DFT results

The (101̄0) facet of Sr-Co-Al compound SrCo₂Al₉ (space group P6/mmm) (non-spin-polarized) was studied in r2SCAN meta-GGA, where its WF equals 3.6 eV.